Simulation summary

| formula | case | theory | remark | result |
|---|---|---|---|---|
| Ni solute atom in the [001]-tilt Σ5 (310) symmetric grain boundary of bcc Mo | one impurity atom per 0.78 nm² | DFT (r2SCAN) | not checked against measurements | free-surface segregation energy from a substitutional site in bulk Mo (negative if bound) (solute at its most stable site on either fracture surface) -1.52 eV |
| fluorine at the coincidence-lattice interface of molybdenum (110) with the tantalum-terminated (0001) face of WC-type TaN | area per solute 1.05 nm², supercell with 15:14 surface cells, rotation angle 0.4°, in-plane strains in TaN of 1.4% and -0.7% | DFT (r2SCAN) | not checked against measurements; an idealized interface, with no sites tried inside the TaN; the host has moments that may be an artifact | free-surface segregation energy from a substitutional site in bulk Mo (negative if bound) (solute on the Mo fracture surface) -5.30 eV |
| sulfur at the coincidence-lattice interface of molybdenum (110) with the nitrogen-terminated (111) face of TiN | area per solute 0.98 nm², supercell with 14:13 surface cells, rotation angle 0.8°, in-plane strains in TiN of 0.2% and -2.7% | DFT (r2SCAN) | not checked against measurements; an idealized interface, with no sites tried inside the TiN; the fracture surfaces are metastable | free-surface segregation energy from a substitutional site in bulk Mo (negative if bound) (solute on the Mo fracture surface) -5.15 eV |
| Nb at the coincidence interface of Mo(110) with β-Si3N4(0001) | one solute atom per 1.05 nm², matched at 15:2 surface cells, rotated by 19.5°, Si3N4 strained by 3.6% and 1.5% | DFT (r2SCAN) | not checked against measurements; an idealized interface, with no sites tried inside the Si3N4; includes a transfer of charge that parted faces wouldn't have | free-surface segregation energy from a substitutional site in bulk Mo (negative if bound) (solute on the Si3N4 fracture surface) -0.08 eV |